Simulation summary

orthorhombic CaSn2F11 (Ibam, #72) | DFT (r2SCAN) | theoretical band gap in the presence of spin-orbit coupling 2.51 eV